Calculated properties

| crystal | space group | system | method | remark | change in the rigid work of separation per H atom (from the pure crystal's) [eV] | peak traction (in rigid separation, estimated at r2SCAN's peak opening) [GPa] | relative change in the peak traction (from the pure crystal's, estimated at r2SCAN's peak opening) [%] |
|---|---|---|---|---|---|---|---|
| iridium (Ir) | Fm-3m | cleavage along a (111) plane decorated with H interstitials, 5.21 H per nm² or 1 per 3 primitive cells of the plane, neutral cell, cut between atomic planes 2.22 Å apart | PBEsol on rescaled r2SCAN geometries | not checked against measurements | -1.35 | 36.8 | -18.3 |